DFT results

Crystal  Symmetry  Theory  Calculated least direct gap [eV]  Calculated band gap with spin-orbit coupling [eV]
LiSrLa3ZnSb2O12  Pc  HSE06  5.03  5.02